PET-OMat-S (machine-learned potential) predicts that a neutral vacancy on the Mg sublattice (V_Mg) in C2Co6GaMg in Fm-3m, #225 (40-atom supercell, referenced to the pure elements) has a formation energy of 2.35 eV.
SevenNet-l3i5+D3(BJ) (machine-learned potential) gives neutral antisite Se on the S sublattice (Se_S) in Ag2GeHgS2Se2 in C2, #5 (32-atom supercell, referenced to the pure elements) a formation energy of 0.26 eV.
MS0 gives a neutral vacancy on the O sublattice (V_O) (site 1 of 5) in Li2Mo2O10U in P-1, #2 (30-atom supercell, referenced to the pure elements) (remark: doubtful: it includes the strain energy of another functional's geometry) a formation energy of 5.02 eV.
SevenNet-0 (machine-learned potential) gives a neutral vacancy on the Ir sublattice (V_Ir) (4-fold site) in In2Ir2Sr in P4/nmm, #129 (30-atom supercell, referenced to the pure elements) a formation energy of -0.46 eV.
BEEF-vdW gives neutral antisite Pb on the Po sublattice (Pb_Po) in PbPo in Fm-3m, #225 (Po-rich case, periodic cell with 32 atoms) (remark: doubtful: it includes the strain energy of another functional's geometry) a formation energy of 2.23 eV.
HSE06 hybrid DFT gives neutral antisite Mg on the Fe sublattice (Mg_Fe) in FeGa3Mg2 in P6_3/mmc, #194 (36-atom supercell, referenced to the pure elements) (remark: doubtful: it includes the strain energy of another functional's geometry) a formation energy of 0.52 eV.
SevenNet-0 (machine-learned potential) gives neutral antisite Ga on the P sublattice (Ga_P) (next to 2 Ga and 2 In) in GaIn5P2Sb4 in Pmm2, #25 (24-atom supercell, referenced to the pure elements) a formation energy of 0.66 eV.
HSE06 hybrid DFT predicts that a neutral Al-on-Y antisite (13-fold site) in Y9Al3N2 in P-3m1 (28-atom cell, from the pure elements) (remark: doubtful: it includes the strain energy of another functional's geometry) has a formation energy of 0.29 eV.
HSE06 hybrid DFT gives neutral antisite La on the Y sublattice (La_Y) in La5Sb8Y3 in R-3m, #166 (32-atom supercell, referenced to the pure elements) (remark: doubtful: it includes the strain energy of another functional's geometry) a formation energy of -0.28 eV.
r2SCAN meta-GGA gives a neutral vacancy on the Te sublattice (V_Te) (site 5 of 6) in Hg2MgTe6Zn3 in P3m1, #156 (48-atom supercell, referenced to the pure elements) a formation energy of 1.94 eV.
HSE06 hybrid DFT gives a neutral In-on-Te antisite (site 4 of 6) in a sheet of BiIn2SbTe6 (20-atom cell, from the pure elements) (remark: doubtful: it includes the strain energy of another functional's geometry) a formation energy of 1.71 eV.
MS1 predicts that a neutral vacancy on the Nb sublattice (V_Nb) in Ba2N3Nb in C2/c, #15 (24-atom supercell, referenced to the pure elements) (remark: doubtful: it includes the strain energy of another functional's geometry) has a formation energy of 10.94 eV.
r2SCAN meta-GGA gives a neutral vacancy on the Hg sublattice (V_Hg) (site 1 of 2) in Hg2Se3Zn in P3m1, #156 (24-atom supercell, referenced to the pure elements) a formation energy of 1.98 eV.
HSE06 hybrid DFT predicts that a neutral vacancy on the Ni sublattice (V_Ni) in Al4MnNi2 in R-3m, #166 (28-atom supercell, referenced to the pure elements) (remark: doubtful: it includes the strain energy of another functional's geometry) has a formation energy of 2.66 eV.
r2SCAN+rVV10 predicts that a neutral F vacancy in AgNiSO4F in P-1 (32-atom cell, from the pure elements) has a formation energy of 5.03 eV.
optB86b-vdW gives a neutral Se vacancy (site 2 of 3) in Tl2SiSe3 in P-1 (36-atom cell, from the pure elements) (remark: doubtful: it includes the strain energy of another functional's geometry) a formation energy of 1.93 eV.
SCAN+rVV10 gives a neutral vacancy on the Te sublattice (V_Te) in a sheet of ordered Hf0.5Zr0.5STe (36-atom supercell, referenced to the pure elements) (remark: doubtful: it includes the strain energy of another functional's geometry) a formation energy of 2.17 eV.
DFT-LDA gives a neutral Te vacancy in La4As2TeS in Imma (32-atom cell, from the pure elements) a formation energy of 3.86 eV.
r2SCAN meta-GGA predicts that a neutral vacancy on the In sublattice (V_In) (site 1 of 3) in HgIn4Se3 in Pmn2_1, #31 (32-atom supercell, referenced to the pure elements) has a formation energy of 0.45 eV.
r2SCAN meta-GGA gives a neutral vacancy on the Ag sublattice (V_Ag) (9-fold site) in Ag4Al7Ca3 in P-1, #2 (28-atom supercell, referenced to the pure elements) a formation energy of 1.12 eV.
r2SCAN meta-GGA predicts that a neutral vacancy on the Ge sublattice (V_Ge) (site 2 of 5) in Ge5NiPt4Ti5 in Cm, #8 (45-atom supercell, referenced to the pure elements) has a formation energy of 4.16 eV.
optB88-vdW gives a neutral Al vacancy (9-fold site) in RhAl5 in I4/mcm (48-atom cell, Al-rich) (remark: doubtful: it includes the strain energy of another functional's geometry) a formation energy of 1.31 eV.
PET-OMat-S (machine-learned potential) predicts that a neutral vacancy on the Ba sublattice (V_Ba) (next to 6 As and 6 Au) in As4Au2Ba3Zn2 in P-3m1, #164 (33-atom supercell, referenced to the pure elements) has a formation energy of 3.21 eV.
r2SCAN meta-GGA predicts that the neutral Cu interstitial (Cu_i) in Br2CdI2Pb in C2/m, #12 (36-atom supercell, referenced to the pure elements) (remark: doubtful: it includes the strain energy of another functional's geometry) has a formation energy of 2.22 eV.
r2SCAN meta-GGA gives the neutral H interstitial (H_i) in CuPd6Zn2 in Fmmm, #69 (27-atom supercell, referenced to the pure elements) a formation energy of -0.15 eV.
r2SCAN+rVV10 predicts that a neutral vacancy on the In sublattice (V_In) (site 1 of 5) in GaIn5Se5Te in P3m1, #156 (36-atom supercell, referenced to the pure elements) (remark: doubtful: it includes the strain energy of another functional's geometry) has a formation energy of 2.10 eV.
r2SCAN+rVV10 predicts that a neutral vacancy on the C sublattice (V_C) (9-fold site) in CCoZr in P-62m, #189 (27-atom supercell, referenced to the pure elements) (remark: doubtful: it includes the strain energy of another functional's geometry) has a formation energy of 2.18 eV.
DFT (PBEsol) predicts that a neutral Ar interstitial in CsCuSe4 in P212121 (48-atom cell, from the pure elements) has a formation energy of 1.30 eV.
HSE06 hybrid DFT gives a neutral Li interstitial in Ga5Al2P7 in R3m (42-atom cell, from the pure elements) (remark: doubtful: it includes the strain energy of another functional's geometry) a formation energy of 0.88 eV.
r2SCAN meta-GGA predicts that a neutral Rh-on-Zn antisite in NbRhPtZn in I-4m2 (32-atom cell, from the pure elements) has a formation energy of -0.22 eV.
DFT (PBEsol) gives a neutral vacancy on the La sublattice (V_La) in Al3LaSi in I4mm, #107 (25-atom supercell, referenced to the pure elements) a formation energy of 3.37 eV.
HSE06 hybrid DFT predicts that a neutral vacancy on the vanadium sublattice (v_V) (site 3 of 5) in Al3GeV12 in Pmmm, #47 (32-atom supercell, referenced to the pure elements) (remark: doubtful: it includes the strain energy of another functional's geometry) has a formation energy of 2.74 eV.